{"formula": "Nb2MoNi", "sg": "Fm-3m", "xc": "PBEsol", "lowest ω_opt(Γ) (< 0 if imaginary) [cm-1]": 159.4}
{"formula": "Pb6CdSTe6", "sg": "R3m", "xc": "PBEsol", "calculated E_g^dir [eV]": 0.535}
{"formula": "RuFeP2", "sg": "P21/m", "case": "under biaxial strain of -0.5% in the (001) plane", "xc": "PET-OMat-S (machine-learned potential)", "cell volume per atom [Å^3/atom]": 12.4}
{"formula": "MgCu2TiTe4", "sg": "I-42m", "xc": "HSE06", "ΔH_f [eV atom⁻¹]": -0.55}
{"formula": "LiTlO", "sg": "C2/m", "xc": "r2SCAN+D3(BJ)", "cell volume per atom [Å^3/atom]": 15.9}
{"formula": "Au7Li", "sg": "I4/mmm", "xc": "PBEsol", "lowest ω_opt(Γ) (< 0 if imaginary) [cm-1]": 52.04}
{"formula": "wurtzite InP", "case": "-2.4% (10-10) biaxial strain, out-of-plane dimension fixed", "xc": "PBEsol", "strain energy [meV/atom]": 15.28, "mean in-plane stress σ_∥ (positive = tensile) [GPa]": -4.209}
{"formula": "α-Ti", "case": "shear strain of +2.25% between the [0001] and [11-20] directions", "xc": "SG4", "remark": "doubtful: the average over energy may be far from the value at the Fermi level itself, and can even change the other way", "density of states N(E) averaged over approximately E_F ± 0.2 eV [states/eV per atom]": 1.123}
{"formula": "RbCuScF6", "sg": "P312", "case": "on the lattice of RbCuAlF6", "xc": "rev-vdW-DF2", "magnetic moment per atom [μ_B/atom]": 0.11}
{"formula": "Cs2Ag2HfSe4", "sg": "C222", "xc": "LDA", "remark": "doubtful: it includes the strain energy of another functional's geometry", "ΔH_f [eV atom⁻¹]": -0.97}
{"formula": "DyPtSb", "sg": "I-4m2", "case": "at 3 GPa", "xc": "PBEsol+SOC", "magnetic moment per atom [μ_B/atom]": 0.00}
{"formula": "Sc3Ru2Fe", "sg": "P4/mmm", "case": "at p = 12 GPa", "xc": "PBEsol", "density of states N(E) averaged over approximately E_F ± 0.2 eV [states/eV per atom]": 0.930, "spin polarisation in the vicinity of the Fermi level [%]": -37.72, "maximum site-projected spin moment [μB]": 0.959}
{"formula": "CoSc2O", "sg": "R-3m", "case": "-1% uniaxial strain along [0001]", "xc": "HSEsol", "calculated VBM–CBM gap [eV]": 0.00}
{"formula": "Mn2S3", "sg": "R-3c", "xc": "PBEsol", "a [Å]": 5.686, "c [Å]": 15.54, "density [g/cm³]": 4.718, "average nearest-neighbor distance ⟨d_NN⟩ [Å]": 2.271}
{"formula": "C18H22Al2O4Se2", "sg": "P-1", "case": "at p = 2 GPa", "xc": "DD-r2SCANH", "calculated VBM–CBM gap [eV]": 6.09}
{"formula": "Sr2SnF8", "sg": "C2/m", "xc": "r2SCAN", "cell volume per atom [Å^3/atom]": 15.8}
{"formula": "C4H10N4Se2", "sg": "P-1", "case": "at p = 4 GPa", "xc": "HSE06+D3", "cell volume per atom [Å^3/atom]": 8.8}
{"formula": "Nb4Pt5Pd", "sg": "P4/mmm", "xc": "PET-MAD-S 1.6 (machine-learned potential)", "cell volume per atom [Å^3/atom]": 16.0}
{"formula": "MgZnSe2", "sg": "Cm", "xc": "PET-MAD-S 1.6 (machine-learned potential)", "cell volume per atom [Å^3/atom]": 24.6}
{"formula": "MgGaF5", "sg": "C2/c", "case": "under biaxial strain of -1.2% in the (100) plane", "xc": "PBEsol", "conduction-band effective mass [m_e]": 0.55}
{"formula": "SrCaIrAuIn4", "sg": "P1", "case": "+2% (001) biaxial strain, out-of-plane dimension fixed", "xc": "r2SCAN", "density of states N(E) averaged over approximately E_F ± 0.4 eV [states/eV per atom]": 0.447, "strain energy [meV/atom]": 8.079, "mean in-plane stress σ_∥ (positive = tensile) [GPa]": 2.567}
{"formula": "CoNi4", "sg": "R-3m", "case": "+1.2% uniaxial strain along [0001]", "xc": "PBEsol", "average strain perpendicular to the loading direction [%]": -0.249}
{"formula": "Y2CuO4", "sg": "I4/mmm", "xc": "PBEsol", "density of states N(E) averaged over approximately E_F ± 0.2 eV [states/eV per atom]": 0.097}
{"formula": "AlGaTe3", "sg": "Pmm2", "xc": "HSE03", "calculated VBM–CBM gap [eV]": 0.89}
{"formula": "Nb4TaC4", "sg": "I4/m", "xc": "revTPSS", "remark": "doubtful: it includes the strain energy of another functional's geometry", "ΔH_f [eV atom⁻¹]": -0.72}
{"formula": "C2H4N2Se2", "sg": "P21/c", "xc": "r2SCAN+D3(BJ)", "ΔH_f [eV atom⁻¹]": 0.11}
{"formula": "Ti2FeNi9", "sg": "P4/mmm", "xc": "EAM (force field)", "C44 [GPa]": 99.17, "VRH Poisson's ratio": 0.315, "aggregate compressional wave velocity V_P [km/s]": 5.402, "isotropic aggregate V_S [km/s]": 2.808, "Debye temperature derived from elastic moduli [K]": 410.9}
{"formula": "B19 MoRh", "sg": "Pmma", "case": "+2.4% uniaxial strain along [100]", "xc": "LDA", "calculated VBM–CBM gap [eV]": 0.00, "observed": "unstrained MoRh (phase not stated): band gap 0 eV (a metal, no gap)"}
{"formula": "Ta2VS2Se4", "sg": "P3m1", "xc": "r2SCAN+rVV10", "maximum site-projected spin moment [μB]": 1.202}
{"formula": "BaAl2HfO6", "sg": "R-3", "xc": "HSE06", "calculated VBM–CBM gap [eV]": 5.62}
{"formula": "Nb2WMo4", "sg": "Fmm2", "case": "at p = 6 GPa", "xc": "r2SCAN", "a [Å]": 3.166, "lattice constant b [Å]": 4.488, "c [Å]": 31.35, "density [g/cm³]": 11.23, "average nearest-neighbor distance ⟨d_NN⟩ [Å]": 2.719, "distance from tungsten to the closest atom in its first coordination shell [Å]": 2.705}
{"formula": "ScPd3B", "sg": "Pm-3m", "case": "on the lattice of LaPd3B", "xc": "r2SCAN", "bulk modulus [GPa]": 84}